DFT results

When PdPt2Si4 [R-3m] is calculated with MACE-MPA-0 (machine-learned potential), the E_form is -0.49 eV/atom.